Computed values

crystal, space group, functional, theoretical bandgap energy [eV]
ordered ScVSn₀.₅Ge₀.₅, I4mm, GGA-PBEsol, 0.00
HfCrAs, Pnma, GGA-PBEsol, 0.00
In₁₂P₁₀S₃, Cmc2₁, HSE, 1.65
pyrite-type magnesium ditelluride, -, HSE, 1.87